DFT results

Compound & Space group & System & Functional & Remark & Isotropic ²³Na hyperfine coupling a [MHz] & Axial ²³Na hyperfine coupling b (A∥ = a + 2b) [MHz] \\
\hline
MgO & Fm-3m & Na on Mg's site next to interstitial H, charge -1, spin 1/2, about C3v symmetry, nucleus: Na with 1 H at 1.84 Å and 6 O at 2.18 to 2.30 Å, part of the defect, 1.84 Å from the atom with the most spin & HSE & this charge is never the stable one; the isotropic part lacks core polarization & 2.99 & 4.72 \\